HSE06 ΔSCF on r2SCAN geometries run on 4H-CSi, As substituting for Si complexed with Ge substituting for Si (As_Si–Ge_Si), 4H polytype, charge +1, on the Si site with 4 C at 1.88 to 1.89 Å and the Si site with 4 C at 1.89 to 1.90 Å, atom: As with 4 C at 1.91 to 1.92 Å, part of the defect (remark: such values missed their lab check) finished: As 3d core-level binding energy shift relative to substitutional As on the Si site in charge state +1 = -0.02 eV
HSE06 ΔSCF run on Al2O3 on the As-terminated In0.5Ga0.5As(001) surface, As atom (bonded to 1 Ga at 2.42 Å, 1 Al at 2.57 Å and 1 In at 2.69 Å; 4.2 Å from the defect's centre; 0.6 Å into the In0.5Ga0.5As from the interface) at an As dangling bond (backed by one As, one Ga and one In) with O in place of the As (charge -2; 1.6 Å into the In0.5Ga0.5As from the interface) in a stack (remark: atoms' shifts narrowly missed their lab check; one small model of the interface; the alloy is an ordered stand-in; includes a wider rearrangement of the stack) finished: As 3d core-level shift relative to the same atom in the defect-free structure = -1.16 eV